Computed values

Compound; Space group; Method; Reuss bulk modulus at 300 K by PBEsol [GPa]; experimental value
ScSbO₄; I-4m2; PBEsol, Reuss's bound at 300 K; 148.7; -
Lu₂Si₂O₇; C2/m; PBEsol, Reuss's bound at 300 K; 149.1; -
β1-ZnNi; P4/mmm; PBEsol, Reuss's bound at 300 K; 162.7; -
monoclinic Ga₂O₃; -; PBEsol, Reuss's bound at 300 K; 163.4; bulk modulus = 202 GPa (β)
Ga₄Mg₇Ba₂Rb₂F₂₄; Fd-3m; PBEsol, Reuss's bound at 300 K; 55.9; -